Simulation summary

InGaSe3 [R3m, rhombohedral]; PBE+D4; average electron effective mass: 0.09 m0